Calculated properties

Q: What does GGA-PBE give for trigonal NbMoAs2 [P-3m1, #164]?
A: The D(E) averaged from about 0.4 eV below to about 0.4 eV above EF is 0.476 states/eV per atom.

Q: What does DFT-LDA give for the rhombohedral Li3Ga2 (0001) surface [R-3m, #166] (18.4-Å-thick slab)?
A: The E_vac − EF is 4.31 eV.